Compound; Symmetry; System; Functional; Remark; Result
tetragonal SrTiO3; #140; pair made of Na on the Sr site and Na on the Sr site, charge -1, spin 1/2, about C1 symmetry, nucleus: Sr with 12 O at 2.63 to 2.92 Å, 2.92 Å from the atom with the most spin; r2SCAN on HSE06 geometries; "this charge is never the stable one; some of the distortion may be the host's own"; "⁸⁷Sr QCC (eQV_zz/h) 8.27 MHz; spin-up minus spin-down electron count in the atom's Voronoi cell -0.003 electrons"
HfZrO4; #7; pair made of W on the Hf site and Sr on the Hf site, polar orthorhombic phase, Hf and Zr in alternate (001) planes, charge -2, spin 1, about C1 symmetry, nucleus: Sr with 8 O at 2.26 to 3.02 Å, part of the defect, 3.71 Å from the atom with the most spin; HSE06 hybrid DFT; -; "⁸⁷Sr QCC (eQV_zz/h) 45.1 MHz; asymmetry parameter of the electric-field-gradient (EFG) tensor 0.89; spin-up minus spin-down electron count in the atom's Voronoi cell 0.002 electrons; d contribution to the site's PAW-sphere spin magnetisation 0.002 electrons"